Computed values

1. La5Ag3 (space group P4/mmm): r2SCAN meta-GGA mass density 6.90 g/cm^3, formation energy with respect to competing phases 5 meV atom⁻¹, cohesive energy 3.73 eV/atom, DOS at the Fermi level 0.99 per eV per atom
2. Pd7Ba3C2 (space group #166): r2SCAN meta-GGA modulus of rigidity (G) 33 GPa, E-modulus 87 GPa
3. Cu6La2P5 (space group #139): r2SCAN meta-GGA net magnetization 0.0 μ_B/atom
4. Nb2V2CoNi (space group Amm2): r2SCAN meta-GGA formation energy per atom -0.1 eV/atom
5. MgBa2P2 (130) surface (space group #36): r2SCAN+rVV10 specific surface energy 0.7 J/m2
6. NiTh2Si2 (space group #12): r2SCAN meta-GGA modulus of rigidity (G) 52 GPa, E-modulus 135 GPa
7. BiYO4 (space group #13): r2SCAN meta-GGA mass density 7.61 g/cm^3, formation energy with respect to competing phases -7 meV atom⁻¹, cohesive energy 5.14 eV/atom
8. Ba2Zn(PO4)2 (space group C2/m): AFQMC on the volume (with the RPA's size correction) AFQMC bulk modulus 67 GPa, AFQMC atomic volume 16.04 A^3/atom, auxiliary-field quantum Monte Carlo correction to the volume -0.9 %
9. AlFeSi (space group #70): r2SCAN meta-GGA modulus of rigidity (G) 78 GPa, E-modulus 197 GPa
10. Zn3LiRbO4 (space group #8): r2SCAN meta-GGA mass density 5.16 g/cm^3, formation energy with respect to competing phases 6 meV atom⁻¹, cohesive energy 3.68 eV/atom
11. Al3Ti10Sb3 (100) surface (space group #42): r2SCAN meta-GGA specific surface energy 1.8 J/m2
12. ZrLi2S3 (space group #12): r2SCAN meta-GGA mass density 3.09 g/cm^3, formation energy with respect to competing phases -49 meV atom⁻¹, cohesive energy 4.68 eV/atom
13. Mn4Al11 (space group P-1), (103) surface: r2SCAN meta-GGA specific surface energy 1.5 J/m2
14. CoMnSi2 (012) surface (space group #4), non-spin-polarized: DFT (PBEsol) specific surface energy 2.6 J/m2
15. FeV (space group #221): PBEsol+DMFT at 600 K with a fixed double counting share of the density of states projected onto magnetic ions at the poorer gap edge in dynamical mean-field theory (0 if there is no gap or a wide band sets it) 0.00 %
16. Sr3Ga2O6 (space group P-1): HSE06 hybrid DFT calculated smallest direct gap 4.36 eV